{"formula": "Rb2BaGeTe4", "sg": "P1", "xc": "r²SCAN+rVV10", "B_0 [GPa]": 18}
{"formula": "TlBiSe₂ (thallium bismuth selenide)", "sg": "Fd3̄m", "xc": "hybrid DFT (HSE06)", "calculated direct gap E_g^dir [eV]": 0.37}